Calculated properties

According to r2SCAN+rVV10//rev-vdW-DF2, CH3CH(CH3)OH(ads) → CH3C(CH3)OH(ads) + H(ads) on Ir(111) at a F precoverage of 11.6 nm⁻² (slab cell with a surface area of 1.03 nm²) (remark: the same calculation in rev-vdW-DF2 missed its lab check on clean surfaces' barriers; the barrier may be too low, as DFT didn't follow the whole path; any barrier to entering the layer is left out) has an apparent activation energy relative to the gas-phase reactant of -2.11 eV.

According to rev-vdW-DF2, AlHCl2* dissociation to AlCl2* + H* on the IrAl(110) surface exposing both Al and Ir (remark: this method missed its lab check) has an apparent activation energy relative to the gas-phase reactant of -2.86 eV.

At the rev-vdW-DF2 level, MoOCl4* → MoCl4* + O* on Mo(110) precovered with 3.6 C2H5/nm² (slab cell with a surface area of 1.12 nm²) (remark: this method missed its lab check on clean surfaces' barriers; the barrier may be too high, as the path starts above the reactants' lowest state; the layer rearranges into a higher form than its reference, and a lower one may exist) shows an apparent activation energy relative to the gas-phase reactant of -5.07 eV and a ΔETS relative to the clean surface (gas-phase reference for both) of 0.85 eV.

According to optB88-vdW//rev-vdW-DF2, the elementary step SiBrI3* + * → SiBrI2* + I* on tetragonal WSi2(112) with Si termination (remark: the same calculation in rev-vdW-DF2 missed its lab check) has an apparent activation energy relative to the gas-phase reactant of -2.17 eV.

According to rev-vdW-DF2, the reaction SiO* → O* + Si* on Ru/Si-terminated CsCl-type RuSi(110) (remark: this method missed its lab check) has an apparent activation energy relative to the gas-phase reactant of -1.15 eV.

At the r2SCAN+rVV10//rev-vdW-DF2 level, the elementary reaction Ru(acac)3(ads) → Ru(acac)2(ads) + acac(ads) on the Ru(0001) surface (acac: acetylacetonate) (remark: the same calculation in rev-vdW-DF2 missed its lab check; DFT didn't follow the whole path) shows an apparent activation energy relative to the gas-phase reactant of -3.43 eV.

At the RPBE//rev-vdW-DF2 level, the reaction AlCpI2* → AlI2* + (Cp)* on Al/Co-terminated CoAl(110) (remark: the barrier may be far too high, as the path may not begin at the reactant's lowest pose; only an estimate, as no saddle converged) shows an apparent activation energy relative to the gas-phase reactant of -1.62 eV.

At the rev-vdW-DF2 level, the reaction Al(CH3)3* → Al(CH3)2* + CH3* on Al-terminated θ-CuAl2(001) precovered with 21.9 Cu per nm² (1.46 nm² cell) (remark: this method missed its lab check on clean surfaces' barriers; the layer has a lower arrangement that the search missed; the barrier may be too high, as the path starts above the reactants' lowest state; the surface itself rearranges; counts from the reactant's rearranged layer; the top may be too high, as its layer is in a higher form than the reactant's; the layer is metastable) shows an apparent activation energy relative to the gas-phase reactant of -1.11 eV and a ΔETS relative to the clean surface (gas-phase reference for both) of -0.29 eV.